Within DFT (r2SCAN), a 2D form of NbReS4 (remark: doubtful: it includes the strain energy of another functional's geometry) is found to have a ΔHf of -1.0 eV atom⁻¹.

tetragonal Ba4Ti2MnO10 (I4/mmm) was studied in PBE+U, where its ΔHf equals -3.1 eV atom⁻¹.